Computed values

| formula | space group | method | Zr 4d PDOS at E$_F$ (states/eV/Zr atom) | Ni 3d PDOS at E$_F$ (states/eV/Ni atom) | Zn 3d PDOS at E$_F$ (states/eV/Zn atom) |
|---|---|---|---|---|---|
| NiZn$_6$Zr$_2$ | No. 164 | DFT (r2SCAN) | 1.14 | 0.81 | 0.013 |